| Crystal | Space group | Case | Functional | Remark | Surface formation energy [J/m2] |
|---|---|---|---|---|---|
| Cr2O3 | Immm | (010) surface, 7.7 Å film | rigid-ion Morse (force field) | not the ground state | 2.72 |
| AgSn2Bi | #63 | (001) slab, 12.8 Å thick | PET-OMat-S (machine-learned potential) | - | 0.41 |
| Sr2RhGa | #160 | (11-20) slab, 4.3 Å thick | r2SCAN+D3(BJ) | - | 0.71 |
| LaScNi2Sn2 | #164 | (10-10) slab, 3.8 Å thick | DFT (PBEsol) | - | 1.62 |
| Hf2Ni4ZnGa | P-3m1 | (11-20) surface, 10.1 Å film | HSE06 hybrid DFT | doubtful: it includes the strain energy of another functional's geometry | 2.01 |
| Au2SbTe | #166 | (11-20) slab, 6.1 Å thick | DFT (PBEsol) | - | 0.58 |
| Hf2CoSn | #11 | (100) slab, 5.4 Å thick | HSE06 hybrid DFT | doubtful: it includes the strain energy of another functional's geometry | 1.41 |
| LaBi2Sb2 | #63 | (110) slab, 8.8 Å thick | r2SCAN meta-GGA | doubtful: it includes the strain energy of another functional's geometry | 0.47 |
| Ag3O4 | P21/c | (010) surface, 9.2 Å film | r2SCAN meta-GGA | - | 1.14 |
| FePt3Ga | #15 | (010) slab, 7.2 Å thick | DFT (PBEsol) | - | 2.19 |
| Sr2CuO2Br | #166 | (11-20) slab, 6.0 Å thick | DFT (PBEsol) | - | 0.69 |
| L12 AuCu3 | #221 | (311) slab, 6.7 Å thick | HSE06 hybrid DFT | doubtful: it includes the strain energy of another functional's geometry | 1.40 |